Simulation summary

The (100) face of tetragonal strontium copper tungstate (Sr₂CuWO₆) (I4/m, no. 87) (film thickness 8.0 Å) was studied in DFT (LDA), where its D(E) averaged from about 0.2 eV below to about 0.2 eV above EF equals 0.371 states/eV per atom and its largest local spin magnetic moment μ_spin equals 0.002 μB.